Calculated properties

Formula & Symmetry & System & Functional & Remark & Surface formation energy [J m⁻²] \\
\hline
AlTa3N4 (111) & Pm-3m & - & r2SCAN & - & 0.10 \\
Ag3In2 (11-22) & P-3m1 & - & r2SCAN & perhaps lowered by a distortion & 0.44 \\
MgSiSb2 & I-42d & (110) surface & r2SCAN+rVV10 & - & 0.67 \\
Mg4NiRh3 (11-20) & R-3m & no spin & r2SCAN & - & 1.66 \\
Y2ZrPd3Al3 (140) & Amm2 & - & r2SCAN+rVV10 & - & 1.70 \\
CsEuAsSe3 (11-1) & P2_1/c & - & r2SCAN+rVV10 & - & 0.36 \\
Ti6ON2 (102) & P4_2/mnm & - & r2SCAN+rVV10 & - & 2.86 \\
ScZrNi2Sn2 (10-14) & R3m & no spin & r2SCAN & - & 1.61 \\
6H-perovskite Ba3BiRu2O9 (001) & - & - & r2SCAN & - & 0.61 \\
Pb2Sb2Te5 & P-3m1 & (0001) surface & r2SCAN+rVV10 & - & 0.16 \\
Zr9O2N4 (10-12) & P-3c1 & - & r2SCAN & - & 1.99 \\
Be8Sn7CAs12P4 (01-2) & P1 & - & r2SCAN & may be polar & 0.84 \\
La3RuGe3 (011) & Cmcm & - & r2SCAN & - & 0.96 \\
CdZn4S5 (11-20) & P6_3mc & - & r2SCAN & - & 0.43 \\
HfSi2O6 (100) & C2/c & - & r2SCAN & - & 1.12 \\
Y2Cu17 (0001) & R-3m & - & r2SCAN & - & 1.52 \\